Simulation summary

Task: estimate the PBEsol result for the Co monomer on Ru(0001) with a quarter of the first-layer atoms replaced by In (remark: the added element's arrangement is assumed).
Answer: adatom–Ru bond length (shortest) at the most stable site 2.32 Å, vertical distance above the outermost atom of the clean surface, at the minimum-energy site 0.96 Å, Bader charge at the most stable site 0.04 e and absolute value of the Hirshfeld-projected spin moment on the adatom, most stable site 1.62 μ_B